Computed values

HfO2 (space group Pca21), vacancy–Y complex (V_O–Y_Hf), charge 0, spin 1/2, on the O site with 3 Hf at a mean 2.10 Å, about C1 symmetry, nucleus: Hf with 6 O at 2.02 to 2.22 Å, 3.57 Å from the atom with the most spin
functional: PBEsol on HSE06 geometries
remark: the electron may be partly the host's own
net spin within the atom's Voronoi cell: 0.160 electrons